Simulation summary

According to DD-RSH-CAM, K at the Si position in 4H-SiC (Wyck. 2a, frac. coords. 0 0 0) has a 300 K emission peak width (FWHM) for capture of a VBM hole by the -1 charge state of 0.33 eV.

According to r²SCAN, a random mixed crystal of Al2.5In1.5C3 in R-3m has a formation enthalpy of 0.28 eV per atom.

At the r²SCAN with HSE06 band edges level, O at the P position in Be2Si2As3P in C2 (under the most favorable growth conditions for the defect) shows an energy of defect formation with the Fermi level at the gap centre of 3.36 eV.

At the r²SCAN level, the W3B(001) surface in Cmcm (WB-terminated, with W beneath) shows a work function of 4.31 eV.